DFT results

At the r²SCAN+rVV10 level, ClInO (Pmmn, no. 59) shows a u_rms(Cl) along a at 298 K of 0.098 angstrom, a u_rms(Cl) along b at 298 K of 0.192 angstrom and a u_rms,∥c(Cl, 298 K) of 0.108 angstrom.
According to r²SCAN+U, CoMnCrO4 (P4122) has a u_rms,∥c(Co, 298 K) of 0.055 angstrom, a √⟨u_⊥c²⟩ of Co at 298 K of 0.055 angstrom, a u_rms,∥c(Mn, 298 K) of 0.072 angstrom, a √⟨u_⊥c²⟩ of Mn at 298 K of 0.071 angstrom, a u_rms,∥c(Cr, 298 K) of 0.059 angstrom and a √⟨u_⊥c²⟩ of Cr at 298 K of 0.059 angstrom.
According to r²SCAN+rVV10, BaGdCuSe3 (Cmcm) has a u_rms(Ba) along a at 298 K of 0.087 angstrom, a u_rms(Ba) along b at 298 K of 0.102 angstrom, a u_rms,∥c(Ba, 298 K) of 0.135 angstrom, a u_rms(Gd) along a at 298 K of 0.084 angstrom, a u_rms(Gd) along b at 298 K of 0.099 angstrom and a u_rms,∥c(Gd, 298 K) of 0.085 angstrom.
At the r²SCAN level, ordered Sc₂Se₀.₅S₂.₅ (C2/m, no. 12) shows a u_rms(Sc) along a at 298 K of 0.090 angstrom, a u_rms(Sc) along b at 298 K of 0.083 angstrom, a u_rms,∥c(Sc, 298 K) of 0.097 angstrom, a u_rms(Se) along a at 298 K of 0.081 angstrom, a u_rms(Se) along b at 298 K of 0.076 angstrom and a u_rms,∥c(Se, 298 K) of 0.081 angstrom.
At the r²SCAN+U+rVV10 level, Cs2CoCl4 (Pnma) shows a u_rms(Cl) along a at 298 K of 0.177 angstrom, a u_rms(Cl) along b at 298 K of 0.198 angstrom and a u_rms,∥c(Cl, 298 K) of 0.210 angstrom.
According to r²SCAN, BaN₇Si₄Y (P6₃mc, no. 186) has a u_rms,∥c(N, 298 K) of 0.065 angstrom and a √⟨u_⊥c²⟩ of N at 298 K of 0.068 angstrom.
According to r²SCAN+rVV10, O₃PbTi (R-3, no. 148) has a u_rms,∥c(Pb, 298 K) of 0.113 angstrom, a √⟨u_⊥c²⟩ of Pb at 298 K of 0.097 angstrom, a u_rms,∥c(Ti, 298 K) of 0.143 angstrom, a √⟨u_⊥c²⟩ of Ti at 298 K of 0.076 angstrom, a u_rms,∥c(O, 298 K) of 0.139 angstrom and a √⟨u_⊥c²⟩ of O at 298 K of 0.090 angstrom.
At the r²SCAN+U level, Mo₂O₁₂Y₅ (Pmn2₁, no. 31) shows a u_rms(O) along a at 298 K of 0.078 angstrom, a u_rms(O) along b at 298 K of 0.078 angstrom and a u_rms,∥c(O, 298 K) of 0.077 angstrom.
At the r²SCAN level, CsHf2(PO4)3 (R-3c) shows a u_rms,∥c(O, 298 K) of 0.095 angstrom and a √⟨u_⊥c²⟩ of O at 298 K of 0.106 angstrom.
According to r²SCAN, Al₃RuSc₄ (P4/mmm, no. 123) has a u_rms,∥c(Sc, 298 K) of 0.087 angstrom, a √⟨u_⊥c²⟩ of Sc at 298 K of 0.079 angstrom, a u_rms,∥c(Ru, 298 K) of 0.087 angstrom, a √⟨u_⊥c²⟩ of Ru at 298 K of 0.063 angstrom, a u_rms,∥c(Al, 298 K) of 0.092 angstrom and a √⟨u_⊥c²⟩ of Al at 298 K of 0.096 angstrom.
According to r²SCAN+U, BaNiO₆Se₂ (C2/c, no. 15) has a u_rms(Se) along a at 298 K of 0.113 angstrom, a u_rms(Se) along b at 298 K of 0.093 angstrom, a u_rms,∥c(Se, 298 K) of 0.092 angstrom, a u_rms(O) along a at 298 K of 0.147 angstrom, a u_rms(O) along b at 298 K of 0.123 angstrom and a u_rms,∥c(O, 298 K) of 0.116 angstrom.
At the r²SCAN+U level, GeInO₆W (P4₂nm, no. 102) shows a u_rms,∥c(O, 298 K) of 0.063 angstrom and a √⟨u_⊥c²⟩ of O at 298 K of 0.072 angstrom.